DFT results

fluorinated (-111) surface of monoclinic HfO2 with 18.3 F atoms per nm², reaction Hf(HCOO)2* + 2 F* → Hf vacancy + HfF2(HCOO)2(g) at a top Hf atom (originally bonded to 6 F; already out on the surface, 6.3 Å from its lattice site), in a rebuilt form of the surface, 1.31 nm² cell by HSE06-D3(BJ)//r2SCAN+rVV10 (remark: not checked against measurements; includes a rearrangement of the surface; the surface has many rebuilt forms, and lower ones may exist; the surface is metastable, as it has a lower form) → etch product desorption energy 3.45 eV
GaF3(01-12) plus one GaF3 unit, reaction Ga(C2H5)3* → Ga(C2H5)3(g) at the added Ga atom (originally bonded to 6 F), 2.01 nm² cell by RPBE//r2SCAN+rVV10 (remark: not checked against measurements; a state may be metastable) → etch product desorption energy 0.67 eV